Computed values

Task: estimate the LAK on r2SCAN geometries result for an O atom (bonded to 1 Ga and 2 Zn; 3.40 Å from the defect) at an O vacancy holding one H (charge -1; as H on metal; the missing O was bonded to 2 Ga and 2 Zn; nearest metals Ga at 1.8 Å, Zn at 2.5 Å, Ga at 2.9 Å, In at 3.3 Å and Zn at 3.5 Å) in InGaZnO₄ in a low-density amorphous state at 5.24 g/cm³ (remark: such values missed their lab check; a learned potential made the glass; it may ionize in a larger cell; metals trap two of the electrons, and in HSE06 such forms are almost never as stable as charge +1; includes a lasting rearrangement of the glass; the sign means little, as η is near 1).
Answer: oxygen-17 quadrupolar coupling C_Q -3.05 MHz

Task: estimate the r2SCAN+rVV10 result for an W_2 cluster adsorbed on the α-cristobalite SiO₂(101) surface at a coverage of 4.9 single silanols/nm² (unreacted with the surface) (remark: this method missed its lab check; may include a change of the surface itself; rests on an intact structure that is metastable against reacting with the surface).
Answer: energy of the heaped or upright form less the flat-lying form -0.23 eV